Calculated properties

HSE06 predicts that ordered In0.25Ga0.5Al0.25As [P-42m, tetragonal] has a theoretical direct band gap of 1.292 eV.
HSE06 predicts that BaZn [Pm-3m] has a volume per atom of 35.3 Å³ per atom.